Computed values

crystal & space group & system & experimental value & method & remark & computed VBM–CBM gap [eV] \\
\hline
Ag2MgS4Si & #121 & (100) slab, slab thickness = 11.0 Å & - & HSEsol & - & 2.6 \\
Ni2Ti3Zn & #123 & - & - & PBEsol & - & 0.0 \\
Fe2Mn2Ni5Pt4 & #8 & - & - & r2SCAN & - & 0.0 \\
KMnSb & #129 & (100) slab, slab thickness = 6.8 Å & - & r2SCAN & not the ground state & 0.0 \\
Cu2S3Sn & - & (010) slab, approximately 11 Å thick, indexed in the ordered unit cell, with O on the outermost S sites & - & MS0 & - & 0.0 \\
CTaTi & #156 & (11-20) slab, slab thickness = 7.6 Å & - & PBEsol & - & 0.0 \\
CrB-type SiY & - & (001) slab, slab thickness = 5.7 Å & bulk SiY (Cmcm): band gap 0 eV (metallic, no gap) & PBEsol & - & 0.0 \\
ordered SrIn1.5Ga0.5S4 & #16 & - & - & HSE06 & - & 3.5 \\
Cu2ZnGeTe4 & I-42m & - & - & r2SCAN & - & 0.0 \\
Ag3Cu7 & #99 & (110) slab, slab thickness = 3.9 Å & - & HSE06 & - & 0.0 \\
CsO3 & #14 & (001) slab, slab thickness = 7.7 Å & - & r2SCAN & doubtful: the cells may differ in a second way, such as a distortion that only some of them made, so their differences needn't come from the stated change & 0.7 \\
AsCaHMn & #129 & (100) slab, slab thickness = 7.6 Å & - & HSE06 & - & 0.0 \\